{"formula": "Ag5O4PTe", "sg": "P4/nmm", "xc": "r2SCAN shifted to the HSE06 gap", "calculated absorption edge offset above E_g [eV]": 0.40, "direct absorption edge (α = 10 μm⁻¹) [eV]": 2.81, "α at 589 nm (direct transitions only) [per μm]": 2.5, "maximum theoretical PV efficiency for a 0.5-micrometer-thick absorber (direct absorption only) [%]": 18.7}